{"compound": "freestanding ZrO₂ membrane with (100) faces and 6 cation layers, derived from the polar oIII polymorph (Pca2_1)", "system": "Ps ∥ c, clean 1×2 surface supercell, 1 Nb_Zr and 1 N_O per 51 Å² cell, placed in cation layer 2", "method": "LDA on r²SCAN+rVV10 geometries", "remark": "not checked against measurements", "solution energy (taking up monoclinic NbON and giving off monoclinic ZrO2) [eV per Nb]": 0.504, "change on doping in the vacuum-level step (face near the dopants minus far face) [eV]": -0.14}